Computed values

ordered GeSe$_{0.75}$S$_{0.25}$ (P$\bar{1}$, No. 2), Al on the Ge site, an ordered alloy, on the 2i site with 1 S + 2 Se neighbours at a mean 2.53 Å, with the pure elements as reservoirs by rev-vdW-DF2 with HSE06 band edges (remark: not checked against measurements) → defect formation enthalpy with the Fermi energy at midgap -0.22 eV, energetically most favorable charge state, Fermi level halfway between VBM and CBM -1 e